Simulation summary

compound & theory & log10 of the forward rate constant in s⁻¹ (200 °C) & log10 of the forward rate constant in s⁻¹ (300 °C) & log10 of the forward rate constant in s⁻¹ (400 °C) & log10 of the backward rate constant in s⁻¹ (300 °C, per site at unit coverages) \\
\hline
loss of one Cl atom from adsorbed SiClN(CH$_3$)$_2$ to the surface, forming SiN(CH$_3$)$_2$* and Cl*, on Si-terminated Mo$_5$Si$_3$(110) & harmonic transition-state theory on RPBE//rev-vdW-DF2 & 7.6 & 8.5 & 9.2 & 4.0 \\